PBEsol+DMFT gives the neutral point defect V_O (3-fold site) in monoclinic FeB₂O₄ (space group C2/c, #15) (28-atom supercell) (remark: not the ground state) a largest long-lived d-shell local moment in the paramagnetic state of 3.885 μ_B and a highest instantaneous on-site magnetic moment of the d electrons of 3.900 μ_B.
PBEsol+DMFT gives Mn2Fe2PdNi (space group Amm2) a largest long-lived d-shell local moment in the paramagnetic state of 2.263 μ_B and a highest instantaneous on-site magnetic moment of the d electrons of 2.894 μ_B.
PBEsol+DMFT predicts that the neutral point defect V_O in rhombohedral HNiOF (space group R3m, #160) (28-atom supercell) has a largest long-lived d-shell local moment in the paramagnetic state of 1.906 μ_B and a highest instantaneous on-site magnetic moment of the d electrons of 1.930 μ_B.
PBEsol+DMFT gives a (10-10) slab of Ti-Ni-Al compound Ti₂NiAl₃ (thickness t ≈ 9 Å (ordered-cell indices)) a largest long-lived d-shell local moment in the paramagnetic state of 0.439 μ_B, a highest instantaneous on-site magnetic moment of the d electrons of 1.710 μ_B and a m*/m_band of 1.326.
PBEsol+DMFT predicts that the point defect Sc_Hf (site 4 of 4) in monoclinic Hf₇TiC₈ (hafnium titanium carbide) (space group C2/m, #12) (14.3% Sc-doped) has a largest long-lived d-shell local moment in the paramagnetic state of 0.039 μ_B and a highest instantaneous on-site magnetic moment of the d electrons of 1.467 μ_B.
PBEsol+DMFT predicts that cubic CaNi₃O₄ (calcium nickel oxide) (space group Pm-3n, #223) has a largest long-lived d-shell local moment in the paramagnetic state of 1.798 μ_B and a highest instantaneous on-site magnetic moment of the d electrons of 1.859 μ_B.
PBEsol+DMFT gives the point defect Ti_V in monoclinic V₂CdCl₆ (vanadium cadmium chloride) (space group C2/m, #12) (1-in-6 replacement) (remark: not the ground state) a largest long-lived d-shell local moment in the paramagnetic state of 2.971 μ_B and a highest instantaneous on-site magnetic moment of the d electrons of 3.046 μ_B.
PBEsol+DMFT predicts that the point defect Ca_Mg (site 1 of 2) in tetragonal Mg-Cr-Pt compound Mg₃CrPt₁₂ (space group P4/mmm, #123) (1-in-6 replacement) has a largest long-lived d-shell local moment in the paramagnetic state of 3.714 μ_B and a highest instantaneous on-site magnetic moment of the d electrons of 3.916 μ_B.
PBEsol+DMFT gives O substituting for P (site 3 of 5) in TaNb7P8 (space group Cmm2) (12.5% O) a largest long-lived d-shell local moment in the paramagnetic state of 0.090 μ_B and a highest instantaneous on-site magnetic moment of the d electrons of 1.715 μ_B.
PBEsol+DMFT gives a neutral Ti vacancy (14-fold site) in Ti3Pt4Si4 (space group C2/m) (33-atom cell) a largest long-lived d-shell local moment in the paramagnetic state of 0.462 μ_B and a highest instantaneous on-site magnetic moment of the d electrons of 1.698 μ_B.
PBEsol+DMFT predicts that a neutral Co vacancy in HfCo2Al (space group Fm-3m) (32-atom cell) has a largest long-lived d-shell local moment in the paramagnetic state of 0.411 μ_B and a highest instantaneous on-site magnetic moment of the d electrons of 1.447 μ_B.
PBEsol+DMFT gives monoclinic CaVAs₂O₈ (space group C2/m, #12) a largest long-lived d-shell local moment in the paramagnetic state of 0.992 μ_B and a highest instantaneous on-site magnetic moment of the d electrons of 1.529 μ_B.